Relaxed structures from a DFT study of these cases:
- a 2-atom Nb cluster on bare β-Mo2N(001)
- a single Nb adatom on bare β-Mo2N(001)
- a 3-atom Nb cluster on bare β-Mo2N(001)
- a 4-atom Nb cluster on bare β-Mo2N(001)
- a 5-atom Nb cluster on bare β-Mo2N(001)
- a 6-atom Nb cluster on bare β-Mo2N(001)

They can include metastable forms and reference structures, such as a clean host or a free molecule. Learned potentials proposed many of the starting structures, and made any amorphous part.

A slab (Mo64N32Nb4), relaxed in PBEsol with the first 48 atoms held:
100
Lattice="12.0144 0 0 0 12.0144 0 0 0 24.9" pbc="T T F"
Mo 3.004 0 2
Mo 9.011 0 2
Mo 0 3.004 2
Mo 6.007 3.004 2
Mo 3.004 6.007 2
Mo 9.011 6.007 2
Mo 0 9.011 2
Mo 6.007 9.011 2
N 4.505 1.502 2.11
N 10.513 1.502 2.11
N 1.502 4.505 2.11
N 7.509 4.505 2.11
N 4.505 7.509 2.11
N 10.513 7.509 2.11
N 1.502 10.513 2.11
N 7.509 10.513 2.11
Mo 0 0 2.221
Mo 6.007 0 2.221
Mo 3.004 3.004 2.221
Mo 9.011 3.004 2.221
Mo 0 6.007 2.221
Mo 6.007 6.007 2.221
Mo 3.004 9.011 2.221
Mo 9.011 9.011 2.221
Mo 1.502 1.502 3.975
Mo 7.509 1.502 3.975
Mo 4.505 4.505 3.975
Mo 10.513 4.505 3.975
Mo 1.502 7.509 3.975
Mo 7.509 7.509 3.975
Mo 4.505 10.513 3.975
Mo 10.513 10.513 3.975
N 3.004 0 4.085
N 9.011 0 4.085
N 0 3.004 4.085
N 6.007 3.004 4.085
N 3.004 6.007 4.085
N 9.011 6.007 4.085
N 0 9.011 4.085
N 6.007 9.011 4.085
Mo 4.505 1.502 4.196
Mo 10.513 1.502 4.196
Mo 1.502 4.505 4.196
Mo 7.509 4.505 4.196
Mo 4.505 7.509 4.196
Mo 10.513 7.509 4.196
Mo 1.502 10.513 4.196
Mo 7.509 10.513 4.196
Mo 2.975 3.032 6.048
Mo 6.035 11.987 6.05
N 1.503 1.497 6.053
N 7.508 1.506 6.055
N 4.51 4.504 6.054
N 10.507 4.508 6.054
Mo 11.999 6.022 6.149
N 1.5 7.515 6.054
N 7.512 7.503 6.054
Mo 9.027 8.995 6.149
N 4.501 10.513 6.055
N 10.519 10.51 6.054
Mo 0.005 0.009 6.164
Mo 9.005 2.995 6.165
Mo 6.097 3.093 6.238
Mo 5.998 6.002 6.165
Mo 3.013 9.016 6.165
Mo 2.913 11.925 6.238
Mo 9.019 0.003 6.254
Mo 12.006 3.001 6.254
Mo 3.007 6.016 6.254
Mo 9.025 6.021 6.272
Mo 6.004 9.002 6.255
Mo 12.001 8.996 6.272
Mo 4.505 1.501 7.879
Mo 1.475 4.532 7.95
Mo 7.537 10.485 7.949
Mo 10.512 1.501 7.958
Mo 7.508 4.503 8.01
Mo 10.556 4.5 8.025
Mo 1.508 7.466 8.025
Mo 4.506 7.509 7.958
Mo 10.513 7.509 7.955
Mo 7.504 7.551 8.025
Mo 1.504 10.514 8.011
Mo 10.471 10.518 8.025
Mo 1.48 1.414 8.091
Mo 7.535 1.59 8.091
N 2.938 3.07 8.122
Mo 4.596 4.527 8.091
Mo 4.416 10.49 8.09
N 6.076 11.945 8.124
N 9.082 3.036 8.317
N 11.99 6.032 8.323
N 6.039 6.077 8.317
N 2.972 8.94 8.318
N 9.036 8.985 8.322
N 11.945 11.983 8.316
Nb 3.021 0.035 9.891
Nb 5.978 2.979 9.894
Nb 5.563 0.454 10.082
Nb 3.442 2.564 10.087

A slab (Mo64N32Nb4), relaxed in PBEsol with the first 48 atoms held:
100
Lattice="12.0144 0 0 0 12.0144 0 0 0 24.9" pbc="T T F"
Mo 3.004 0 2
Mo 9.011 0 2
Mo 0 3.004 2
Mo 6.007 3.004 2
Mo 3.004 6.007 2
Mo 9.011 6.007 2
Mo 0 9.011 2
Mo 6.007 9.011 2
N 4.505 1.502 2.11
N 10.513 1.502 2.11
N 1.502 4.505 2.11
N 7.509 4.505 2.11
N 4.505 7.509 2.11
N 10.513 7.509 2.11
N 1.502 10.513 2.11
N 7.509 10.513 2.11
Mo 0 0 2.221
Mo 6.007 0 2.221
Mo 3.004 3.004 2.221
Mo 9.011 3.004 2.221
Mo 0 6.007 2.221
Mo 6.007 6.007 2.221
Mo 3.004 9.011 2.221
Mo 9.011 9.011 2.221
Mo 1.502 1.502 3.975
Mo 7.509 1.502 3.975
Mo 4.505 4.505 3.975
Mo 10.513 4.505 3.975
Mo 1.502 7.509 3.975
Mo 7.509 7.509 3.975
Mo 4.505 10.513 3.975
Mo 10.513 10.513 3.975
N 3.004 0 4.085
N 9.011 0 4.085
N 0 3.004 4.085
N 6.007 3.004 4.085
N 3.004 6.007 4.085
N 9.011 6.007 4.085
N 0 9.011 4.085
N 6.007 9.011 4.085
Mo 4.505 1.502 4.196
Mo 10.513 1.502 4.196
Mo 1.502 4.505 4.196
Mo 7.509 4.505 4.196
Mo 4.505 7.509 4.196
Mo 10.513 7.509 4.196
Mo 1.502 10.513 4.196
Mo 7.509 10.513 4.196
Mo 8.971 3.044 5.962
Mo 0.04 11.974 5.961
N 1.505 1.503 6.074
N 7.506 1.501 6.074
N 4.503 4.505 6.051
N 10.513 4.508 6.074
Mo 5.989 6.026 6.136
N 1.502 7.506 6.051
N 7.509 7.512 6.051
Mo 3.022 8.992 6.136
N 4.508 10.513 6.051
N 10.513 10.51 6.074
Mo 6.009 0.006 6.173
Mo 3.001 2.998 6.173
Mo 0.077 3.081 6.235
Mo 12.009 6.006 6.171
Mo 9.016 9.013 6.171
Mo 8.934 11.937 6.234
Mo 3.024 0.026 6.266
Mo 5.987 2.978 6.266
Mo 3.025 6.029 6.265
Mo 9.036 6.026 6.266
Mo 5.986 8.99 6.265
Mo 11.989 8.992 6.266
Mo 10.513 1.501 7.892
Mo 7.464 4.55 7.947
Mo 4.506 7.51 7.95
Mo 1.547 10.468 7.947
Mo 4.506 1.502 7.967
N 8.952 3.061 7.985
Mo 1.461 4.465 8.018
Mo 4.529 4.505 8.019
Mo 1.501 7.533 8.019
Mo 7.51 7.484 8.019
Mo 10.513 7.509 7.966
Mo 4.481 10.514 8.019
Mo 7.55 10.553 8.018
N 0.058 11.958 7.984
Mo 7.511 1.384 8.107
Mo 1.501 1.619 8.107
Mo 10.629 4.506 8.109
Mo 10.396 10.512 8.109
N 3.065 3.041 8.337
N 5.973 6.042 8.322
N 0.038 6.068 8.335
N 3.038 8.977 8.322
N 8.973 8.95 8.334
N 5.947 11.977 8.336
Nb 11.967 0.026 9.993
Nb 9.414 0.403 9.995
Nb 11.61 2.598 9.995
Nb 9.057 2.974 9.993

A slab (Mo64N32Nb4), relaxed in PBEsol with the first 48 atoms held:
100
Lattice="12.0144 0 0 0 12.0144 0 0 0 24.9" pbc="T T F"
Mo 3.004 0 2
Mo 9.011 0 2
Mo 0 3.004 2
Mo 6.007 3.004 2
Mo 3.004 6.007 2
Mo 9.011 6.007 2
Mo 0 9.011 2
Mo 6.007 9.011 2
N 4.505 1.502 2.11
N 10.513 1.502 2.11
N 1.502 4.505 2.11
N 7.509 4.505 2.11
N 4.505 7.509 2.11
N 10.513 7.509 2.11
N 1.502 10.513 2.11
N 7.509 10.513 2.11
Mo 0 0 2.221
Mo 6.007 0 2.221
Mo 3.004 3.004 2.221
Mo 9.011 3.004 2.221
Mo 0 6.007 2.221
Mo 6.007 6.007 2.221
Mo 3.004 9.011 2.221
Mo 9.011 9.011 2.221
Mo 1.502 1.502 3.975
Mo 7.509 1.502 3.975
Mo 4.505 4.505 3.975
Mo 10.513 4.505 3.975
Mo 1.502 7.509 3.975
Mo 7.509 7.509 3.975
Mo 4.505 10.513 3.975
Mo 10.513 10.513 3.975
N 3.004 0 4.085
N 9.011 0 4.085
N 0 3.004 4.085
N 6.007 3.004 4.085
N 3.004 6.007 4.085
N 9.011 6.007 4.085
N 0 9.011 4.085
N 6.007 9.011 4.085
Mo 4.505 1.502 4.196
Mo 10.513 1.502 4.196
Mo 1.502 4.505 4.196
Mo 7.509 4.505 4.196
Mo 4.505 7.509 4.196
Mo 10.513 7.509 4.196
Mo 1.502 10.513 4.196
Mo 7.509 10.513 4.196
Mo 6.048 5.966 5.958
Mo 2.963 9.052 5.958
Mo 11.997 0.017 6.136
N 1.502 1.505 6.051
N 7.509 1.499 6.051
Mo 9.028 2.986 6.136
N 4.506 4.503 6.074
N 10.516 4.506 6.052
N 1.5 7.508 6.074
N 7.511 7.51 6.074
N 4.505 10.515 6.074
N 10.51 10.512 6.052
Mo 3.009 3.005 6.173
Mo 2.925 5.928 6.235
Mo 0.003 6.014 6.175
Mo 9.008 9.004 6.175
Mo 6.086 9.09 6.235
Mo 6.002 12.013 6.173
Mo 3.028 0.018 6.266
Mo 9.032 0.021 6.265
Mo 5.983 2.985 6.266
Mo 11.994 2.982 6.265
Mo 9.03 6.032 6.265
Mo 11.995 8.986 6.266
Mo 7.554 4.462 7.949
Mo 4.506 7.509 7.891
Mo 1.457 10.557 7.949
Mo 1.502 1.479 8.02
Mo 4.506 1.502 7.965
Mo 7.508 1.525 8.02
Mo 10.513 1.502 7.951
Mo 1.543 4.546 8.017
Mo 10.491 4.506 8.02
N 6.065 5.952 7.982
Mo 10.513 7.509 7.966
N 2.946 9.066 7.981
Mo 7.468 10.472 8.017
Mo 10.534 10.512 8.02
Mo 4.39 4.503 8.109
Mo 1.502 7.392 8.107
Mo 7.509 7.626 8.107
Mo 4.621 10.514 8.109
N 11.98 0.034 8.322
N 6.045 0.06 8.337
N 2.966 2.943 8.337
N 9.045 2.97 8.321
N 11.954 5.97 8.34
N 9.072 9.048 8.34
Nb 5.956 6.032 9.993
Nb 3.409 6.415 9.999
Nb 5.601 8.603 9.999
Nb 3.053 8.985 9.993

A slab (Mo64N32Nb4), relaxed in PBEsol with the first 48 atoms held:
100
Lattice="12.0144 0 0 0 12.0144 0 0 0 24.9" pbc="T T F"
Mo 3.004 0 2
Mo 9.011 0 2
Mo 0 3.004 2
Mo 6.007 3.004 2
Mo 3.004 6.007 2
Mo 9.011 6.007 2
Mo 0 9.011 2
Mo 6.007 9.011 2
N 4.505 1.502 2.11
N 10.513 1.502 2.11
N 1.502 4.505 2.11
N 7.509 4.505 2.11
N 4.505 7.509 2.11
N 10.513 7.509 2.11
N 1.502 10.513 2.11
N 7.509 10.513 2.11
Mo 0 0 2.221
Mo 6.007 0 2.221
Mo 3.004 3.004 2.221
Mo 9.011 3.004 2.221
Mo 0 6.007 2.221
Mo 6.007 6.007 2.221
Mo 3.004 9.011 2.221
Mo 9.011 9.011 2.221
Mo 1.502 1.502 3.975
Mo 7.509 1.502 3.975
Mo 4.505 4.505 3.975
Mo 10.513 4.505 3.975
Mo 1.502 7.509 3.975
Mo 7.509 7.509 3.975
Mo 4.505 10.513 3.975
Mo 10.513 10.513 3.975
N 3.004 0 4.085
N 9.011 0 4.085
N 0 3.004 4.085
N 6.007 3.004 4.085
N 3.004 6.007 4.085
N 9.011 6.007 4.085
N 0 9.011 4.085
N 6.007 9.011 4.085
Mo 4.505 1.502 4.196
Mo 10.513 1.502 4.196
Mo 1.502 4.505 4.196
Mo 7.509 4.505 4.196
Mo 4.505 7.509 4.196
Mo 10.513 7.509 4.196
Mo 1.502 10.513 4.196
Mo 7.509 10.513 4.196
Mo 3.025 2.976 6.015
Mo 11.987 6.029 6.015
N 1.509 1.499 6.057
N 7.507 1.501 6.061
N 4.503 4.506 6.062
N 10.51 4.513 6.057
N 1.503 7.507 6.062
N 7.498 7.507 6.06
N 4.503 10.502 6.06
N 10.512 10.511 6.061
Mo 0.02 0 6.166
Mo 9.011 3.024 6.166
Mo 11.97 2.959 6.237
Mo 5.995 6.002 6.176
Mo 3.069 6.073 6.243
Mo 2.998 8.999 6.176
Mo 9.001 9.014 6.153
Mo 6.011 12.005 6.153
Mo 6.006 3.01 6.268
Mo 9.003 6.002 6.267
Mo 0.007 9.01 6.268
Mo 6.016 9.02 6.279
Mo 2.998 12.006 6.267
Mo 8.965 11.969 6.25
Mo 10.514 1.503 7.946
Mo 4.524 1.486 7.956
Mo 7.476 1.499 8.032
Mo 1.508 4.511 7.973
Mo 7.499 4.504 7.958
Mo 4.505 7.508 7.955
Mo 7.548 7.496 8.03
Mo 10.496 7.527 7.956
Mo 1.5 10.503 7.958
Mo 7.515 10.518 7.951
Mo 10.51 10.48 8.032
Mo 4.493 10.551 8.03
Mo 1.397 1.511 8.109
N 3.08 2.957 8.066
Mo 10.522 4.401 8.108
Mo 4.565 4.589 8.063
N 11.968 6.084 8.066
Mo 1.585 7.569 8.063
N 8.941 2.992 8.322
N 8.986 9.032 8.322
N 12.002 11.944 8.322
N 6.028 11.989 8.322
N 6.041 6.049 8.359
N 3.046 9.044 8.359
Nb 2.455 3.305 10.041
Nb 0.302 5.458 10.041
Nb 11.644 2.633 10.085
Nb 0.659 3.661 11.822

A slab (Mo64N32Nb4, net moment 2.8 μB), relaxed in r2SCAN+rVV10 with the first 48 atoms held:
100
Lattice="12.0144 0 0 0 12.0144 0 0 0 24.9" pbc="T T F"
Mo 3.004 0 2
Mo 9.011 0 2
Mo 0 3.004 2
Mo 6.007 3.004 2
Mo 3.004 6.007 2
Mo 9.011 6.007 2
Mo 0 9.011 2
Mo 6.007 9.011 2
N 4.505 1.502 2.11
N 10.513 1.502 2.11
N 1.502 4.505 2.11
N 7.509 4.505 2.11
N 4.505 7.509 2.11
N 10.513 7.509 2.11
N 1.502 10.513 2.11
N 7.509 10.513 2.11
Mo 0 0 2.221
Mo 6.007 0 2.221
Mo 3.004 3.004 2.221
Mo 9.011 3.004 2.221
Mo 0 6.007 2.221
Mo 6.007 6.007 2.221
Mo 3.004 9.011 2.221
Mo 9.011 9.011 2.221
Mo 1.502 1.502 3.975
Mo 7.509 1.502 3.975
Mo 4.505 4.505 3.975
Mo 10.513 4.505 3.975
Mo 1.502 7.509 3.975
Mo 7.509 7.509 3.975
Mo 4.505 10.513 3.975
Mo 10.513 10.513 3.975
N 3.004 0 4.085
N 9.011 0 4.085
N 0 3.004 4.085
N 6.007 3.004 4.085
N 3.004 6.007 4.085
N 9.011 6.007 4.085
N 0 9.011 4.085
N 6.007 9.011 4.085
Mo 4.505 1.502 4.196
Mo 10.513 1.502 4.196
Mo 1.502 4.505 4.196
Mo 7.509 4.505 4.196
Mo 4.505 7.509 4.196
Mo 10.513 7.509 4.196
Mo 1.502 10.513 4.196
Mo 7.509 10.513 4.196
Mo 6.047 5.967 5.946
Mo 2.964 9.051 5.946
Mo 11.996 0.018 6.142
N 1.5 1.507 6.063
N 7.508 1.494 6.063
Mo 9.028 2.986 6.142
N 4.51 4.505 6.088
N 10.518 4.505 6.063
N 1.501 7.513 6.088
N 7.508 7.503 6.088
N 4.499 10.512 6.088
N 10.504 10.51 6.064
Mo 3.009 3.009 6.182
Mo 0.006 6.014 6.185
Mo 9.004 9.004 6.187
Mo 6.002 12.009 6.184
Mo 3.032 0.028 6.298
Mo 9.036 0.025 6.298
Mo 5.979 2.976 6.299
Mo 11.989 2.978 6.298
Mo 2.923 5.926 6.262
Mo 9.04 6.036 6.298
Mo 11.985 8.982 6.299
Mo 6.088 9.092 6.264
Mo 4.505 7.509 7.917
Mo 1.508 1.476 8.044
Mo 4.505 1.502 7.991
Mo 7.504 1.53 8.045
Mo 10.513 1.502 7.975
Mo 7.557 4.461 7.973
Mo 10.487 4.511 8.045
N 6.068 5.95 7.989
Mo 10.513 7.509 7.993
N 2.944 9.069 7.989
Mo 10.54 10.508 8.045
Mo 1.456 10.56 7.973
Mo 4.386 4.498 8.139
Mo 1.551 4.554 8.059
Mo 1.496 7.388 8.137
Mo 7.516 7.632 8.135
Mo 4.626 10.521 8.137
Mo 7.461 10.465 8.054
N 11.978 0.038 8.359
N 6.046 0.069 8.38
N 2.967 2.935 8.379
N 9.049 2.967 8.358
N 11.945 5.97 8.382
N 9.081 9.05 8.383
Nb 5.955 6.022 10.029
Nb 3.389 6.392 10.034
Nb 5.611 8.615 10.037
Nb 3.044 8.984 10.03

A slab (Mo64N32Nb4, net moment 1.1 μB), relaxed in RPBE with the first 48 atoms held:
100
Lattice="12.0144 0 0 0 12.0144 0 0 0 24.9" pbc="T T F"
Mo 3.004 0 2
Mo 9.011 0 2
Mo 0 3.004 2
Mo 6.007 3.004 2
Mo 3.004 6.007 2
Mo 9.011 6.007 2
Mo 0 9.011 2
Mo 6.007 9.011 2
N 4.505 1.502 2.11
N 10.513 1.502 2.11
N 1.502 4.505 2.11
N 7.509 4.505 2.11
N 4.505 7.509 2.11
N 10.513 7.509 2.11
N 1.502 10.513 2.11
N 7.509 10.513 2.11
Mo 0 0 2.221
Mo 6.007 0 2.221
Mo 3.004 3.004 2.221
Mo 9.011 3.004 2.221
Mo 0 6.007 2.221
Mo 6.007 6.007 2.221
Mo 3.004 9.011 2.221
Mo 9.011 9.011 2.221
Mo 1.502 1.502 3.975
Mo 7.509 1.502 3.975
Mo 4.505 4.505 3.975
Mo 10.513 4.505 3.975
Mo 1.502 7.509 3.975
Mo 7.509 7.509 3.975
Mo 4.505 10.513 3.975
Mo 10.513 10.513 3.975
N 3.004 0 4.085
N 9.011 0 4.085
N 0 3.004 4.085
N 6.007 3.004 4.085
N 3.004 6.007 4.085
N 9.011 6.007 4.085
N 0 9.011 4.085
N 6.007 9.011 4.085
Mo 4.505 1.502 4.196
Mo 10.513 1.502 4.196
Mo 1.502 4.505 4.196
Mo 7.509 4.505 4.196
Mo 4.505 7.509 4.196
Mo 10.513 7.509 4.196
Mo 1.502 10.513 4.196
Mo 7.509 10.513 4.196
N 1.506 1.508 6.122
N 7.505 1.496 6.122
N 4.508 4.503 6.135
N 10.519 4.51 6.123
Mo 6.037 5.978 6.062
N 1.5 7.511 6.135
N 7.511 7.507 6.135
Mo 2.974 9.04 6.062
N 4.503 10.515 6.135
N 10.506 10.508 6.123
Mo 12.005 0.009 6.227
Mo 9.02 2.995 6.227
Mo 9.03 0.019 6.344
Mo 3.014 3.013 6.268
Mo 11.995 2.985 6.344
Mo 0.01 6.018 6.27
Mo 2.948 5.951 6.314
Mo 9.001 9 6.27
Mo 6.063 9.067 6.314
Mo 5.997 12.005 6.268
Mo 3.021 0.018 6.352
Mo 5.99 2.986 6.352
Mo 9.03 6.025 6.353
Mo 11.996 8.994 6.353
Mo 4.506 7.509 8.041
Mo 1.494 1.483 8.126
Mo 4.505 1.502 8.078
Mo 7.517 1.521 8.126
Mo 10.513 1.502 8.064
Mo 1.539 4.543 8.127
Mo 7.556 4.46 8.065
Mo 10.494 4.498 8.126
N 6.066 5.949 8.133
Mo 10.513 7.509 8.078
N 2.945 9.069 8.133
Mo 7.472 10.475 8.127
Mo 10.531 10.52 8.126
Mo 1.455 10.558 8.065
Mo 4.379 4.507 8.207
Mo 1.506 7.381 8.206
Mo 7.504 7.637 8.206
Mo 4.632 10.511 8.206
N 11.977 0.037 8.491
N 6.048 0.063 8.5
N 2.962 2.941 8.5
N 9.048 2.967 8.491
N 11.952 5.967 8.502
N 9.073 9.052 8.502
Nb 5.96 6.029 10.189
Nb 3.05 8.988 10.189
Nb 3.433 6.435 10.278
Nb 5.578 8.582 10.278

A slab (Mo64N32Nb4, net moment 0.9 μB), relaxed in r2SCAN+rVV10 with the first 48 atoms held:
100
Lattice="12.0144 0 0 0 12.0144 0 0 0 24.9" pbc="T T F"
Mo 3.004 0 2
Mo 9.011 0 2
Mo 0 3.004 2
Mo 6.007 3.004 2
Mo 3.004 6.007 2
Mo 9.011 6.007 2
Mo 0 9.011 2
Mo 6.007 9.011 2
N 4.505 1.502 2.11
N 10.513 1.502 2.11
N 1.502 4.505 2.11
N 7.509 4.505 2.11
N 4.505 7.509 2.11
N 10.513 7.509 2.11
N 1.502 10.513 2.11
N 7.509 10.513 2.11
Mo 0 0 2.221
Mo 6.007 0 2.221
Mo 3.004 3.004 2.221
Mo 9.011 3.004 2.221
Mo 0 6.007 2.221
Mo 6.007 6.007 2.221
Mo 3.004 9.011 2.221
Mo 9.011 9.011 2.221
Mo 1.502 1.502 3.975
Mo 7.509 1.502 3.975
Mo 4.505 4.505 3.975
Mo 10.513 4.505 3.975
Mo 1.502 7.509 3.975
Mo 7.509 7.509 3.975
Mo 4.505 10.513 3.975
Mo 10.513 10.513 3.975
N 3.004 0 4.085
N 9.011 0 4.085
N 0 3.004 4.085
N 6.007 3.004 4.085
N 3.004 6.007 4.085
N 9.011 6.007 4.085
N 0 9.011 4.085
N 6.007 9.011 4.085
Mo 4.505 1.502 4.196
Mo 10.513 1.502 4.196
Mo 1.502 4.505 4.196
Mo 7.509 4.505 4.196
Mo 4.505 7.509 4.196
Mo 10.513 7.509 4.196
Mo 1.502 10.513 4.196
Mo 7.509 10.513 4.196
Mo 3.028 2.972 5.986
Mo 11.983 6.032 5.986
N 1.51 1.498 6.071
N 7.51 1.501 6.077
N 4.497 4.499 6.082
N 10.509 4.513 6.071
N 1.496 7.5 6.082
N 7.493 7.502 6.074
N 4.499 10.496 6.074
N 10.512 10.513 6.077
Mo 0.021 0.006 6.189
Mo 9.017 3.024 6.189
Mo 5.99 6.002 6.199
Mo 2.999 8.993 6.199
Mo 8.998 9.018 6.165
Mo 6.015 12.002 6.165
Mo 6.005 3.009 6.302
Mo 11.962 2.951 6.269
Mo 9 6.005 6.297
Mo 3.077 6.08 6.277
Mo 0.006 9.008 6.302
Mo 6.022 9.026 6.312
Mo 3.001 12.003 6.297
Mo 8.963 11.966 6.287
Mo 4.525 1.486 7.977
Mo 10.516 1.505 7.984
N 3.077 2.947 8.046
Mo 1.504 4.508 8.004
Mo 7.5 4.503 7.98
N 11.959 6.081 8.045
Mo 4.504 7.507 7.979
Mo 10.497 7.529 7.977
Mo 1.5 10.504 7.98
Mo 7.517 10.52 7.979
Mo 1.388 1.505 8.138
Mo 7.473 1.502 8.062
Mo 10.515 4.392 8.138
Mo 4.572 4.607 8.105
Mo 7.557 7.493 8.059
Mo 1.604 7.575 8.105
Mo 10.513 10.477 8.062
Mo 4.489 10.56 8.059
N 8.934 2.986 8.375
N 6.051 6.059 8.414
N 8.983 9.036 8.362
N 3.055 9.055 8.414
N 11.997 11.938 8.375
N 6.033 11.987 8.362
Nb 2.482 3.313 10.042
Nb 0.309 5.487 10.042
Nb 11.656 2.646 10.156
Nb 0.668 3.674 11.896

A slab (Mo64N32Nb4), relaxed in RPBE with the first 48 atoms held:
100
Lattice="12.0144 0 0 0 12.0144 0 0 0 24.9" pbc="T T F"
Mo 3.004 0 2
Mo 9.011 0 2
Mo 0 3.004 2
Mo 6.007 3.004 2
Mo 3.004 6.007 2
Mo 9.011 6.007 2
Mo 0 9.011 2
Mo 6.007 9.011 2
N 4.505 1.502 2.11
N 10.513 1.502 2.11
N 1.502 4.505 2.11
N 7.509 4.505 2.11
N 4.505 7.509 2.11
N 10.513 7.509 2.11
N 1.502 10.513 2.11
N 7.509 10.513 2.11
Mo 0 0 2.221
Mo 6.007 0 2.221
Mo 3.004 3.004 2.221
Mo 9.011 3.004 2.221
Mo 0 6.007 2.221
Mo 6.007 6.007 2.221
Mo 3.004 9.011 2.221
Mo 9.011 9.011 2.221
Mo 1.502 1.502 3.975
Mo 7.509 1.502 3.975
Mo 4.505 4.505 3.975
Mo 10.513 4.505 3.975
Mo 1.502 7.509 3.975
Mo 7.509 7.509 3.975
Mo 4.505 10.513 3.975
Mo 10.513 10.513 3.975
N 3.004 0 4.085
N 9.011 0 4.085
N 0 3.004 4.085
N 6.007 3.004 4.085
N 3.004 6.007 4.085
N 9.011 6.007 4.085
N 0 9.011 4.085
N 6.007 9.011 4.085
Mo 4.505 1.502 4.196
Mo 10.513 1.502 4.196
Mo 1.502 4.505 4.196
Mo 7.509 4.505 4.196
Mo 4.505 7.509 4.196
Mo 10.513 7.509 4.196
Mo 1.502 10.513 4.196
Mo 7.509 10.513 4.196
N 1.508 1.497 6.119
N 7.51 1.503 6.131
Mo 3.024 2.979 6.105
N 4.505 4.505 6.127
N 10.508 4.512 6.119
Mo 11.99 6.028 6.105
N 1.502 7.508 6.126
N 7.5 7.506 6.128
N 4.503 10.503 6.128
N 10.514 10.514 6.131
Mo 9.003 9.012 6.242
Mo 6.009 12.007 6.242
Mo 0.017 0.005 6.264
Mo 9.016 3.02 6.264
Mo 11.971 2.96 6.318
Mo 5.996 6.003 6.26
Mo 3.064 6.067 6.322
Mo 3 9 6.26
Mo 8.975 11.979 6.334
Mo 6.007 3.007 6.353
Mo 9.002 6.002 6.354
Mo 0.004 9.01 6.352
Mo 6.011 9.015 6.363
Mo 2.998 12.005 6.354
Mo 4.53 1.478 8.073
Mo 7.474 1.494 8.138
Mo 10.521 1.51 8.079
Mo 1.507 4.51 8.133
Mo 7.5 4.505 8.076
Mo 4.5 7.504 8.069
Mo 7.542 7.497 8.136
Mo 10.489 7.533 8.073
Mo 1.502 10.504 8.076
Mo 4.494 10.546 8.136
Mo 7.515 10.518 8.066
Mo 10.505 10.478 8.138
Mo 1.391 1.51 8.215
N 3.077 2.946 8.2
Mo 10.521 4.395 8.215
Mo 4.561 4.584 8.168
N 11.957 6.08 8.2
Mo 1.581 7.565 8.168
N 8.937 2.986 8.48
N 6.037 6.048 8.513
N 3.044 9.041 8.512
N 8.978 9.033 8.486
N 11.997 11.941 8.481
N 6.03 11.981 8.486
Nb 2.481 3.314 10.216
Nb 0.312 5.485 10.216
Nb 11.653 2.642 10.315
Nb 0.677 3.68 12.075

A slab (Mo64N32Nb5), relaxed in PBEsol with the first 48 atoms held:
101
Lattice="12.0144 0 0 0 12.0144 0 0 0 24.9" pbc="T T F"
Mo 3.004 0 2
Mo 9.011 0 2
Mo 0 3.004 2
Mo 6.007 3.004 2
Mo 3.004 6.007 2
Mo 9.011 6.007 2
Mo 0 9.011 2
Mo 6.007 9.011 2
N 4.505 1.502 2.11
N 10.513 1.502 2.11
N 1.502 4.505 2.11
N 7.509 4.505 2.11
N 4.505 7.509 2.11
N 10.513 7.509 2.11
N 1.502 10.513 2.11
N 7.509 10.513 2.11
Mo 0 0 2.221
Mo 6.007 0 2.221
Mo 3.004 3.004 2.221
Mo 9.011 3.004 2.221
Mo 0 6.007 2.221
Mo 6.007 6.007 2.221
Mo 3.004 9.011 2.221
Mo 9.011 9.011 2.221
Mo 1.502 1.502 3.975
Mo 7.509 1.502 3.975
Mo 4.505 4.505 3.975
Mo 10.513 4.505 3.975
Mo 1.502 7.509 3.975
Mo 7.509 7.509 3.975
Mo 4.505 10.513 3.975
Mo 10.513 10.513 3.975
N 3.004 0 4.085
N 9.011 0 4.085
N 0 3.004 4.085
N 6.007 3.004 4.085
N 3.004 6.007 4.085
N 9.011 6.007 4.085
N 0 9.011 4.085
N 6.007 9.011 4.085
Mo 4.505 1.502 4.196
Mo 10.513 1.502 4.196
Mo 1.502 4.505 4.196
Mo 7.509 4.505 4.196
Mo 4.505 7.509 4.196
Mo 10.513 7.509 4.196
Mo 1.502 10.513 4.196
Mo 7.509 10.513 4.196
Mo 6.063 5.968 5.944
N 1.503 1.502 6.05
N 7.51 1.5 6.045
N 10.51 4.506 6.042
Mo 2.955 9.054 5.984
N 10.515 10.516 6.041
Mo 11.991 0.016 6.132
Mo 9.075 2.966 6.115
N 4.5 4.499 6.062
N 1.501 7.505 6.07
N 7.517 7.508 6.078
Mo 9.014 9.025 6.107
N 4.499 10.523 6.06
Mo 5.984 0.009 6.167
Mo 9.037 0.027 6.249
Mo 5.931 2.939 6.239
Mo 3.01 3.003 6.18
Mo 2.908 5.918 6.219
Mo 12.012 5.979 6.152
Mo 6.069 9.102 6.222
Mo 3.026 0.019 6.263
Mo 12.005 2.968 6.257
Mo 9.027 6.019 6.305
Mo 0.002 8.99 6.254
Mo 4.516 7.479 7.938
Mo 1.481 1.472 8.018
Mo 4.507 1.511 7.979
Mo 7.504 1.493 8.013
Mo 10.51 1.48 7.961
Mo 7.532 4.443 8.033
Mo 1.535 4.528 8.031
N 5.942 5.889 7.963
Mo 10.519 7.511 8.038
N 2.954 9.092 8.006
Mo 1.454 10.542 7.962
Mo 7.481 10.522 8.02
Mo 10.566 10.526 8.011
Mo 4.34 4.474 8.1
Mo 10.481 4.501 8.054
Mo 1.516 7.4 8.119
Mo 7.58 7.689 8.138
Mo 4.626 10.511 8.088
N 9.069 9.123 8.232
N 11.994 0.025 8.329
N 6.02 0.07 8.338
N 9.049 2.908 8.264
N 0 5.961 8.284
N 2.94 2.904 8.352
Nb 8.855 5.989 9.588
Nb 5.748 8.655 9.863
Nb 6.093 6.035 9.958
Nb 3.376 6.395 9.958
Nb 3.005 8.921 9.992
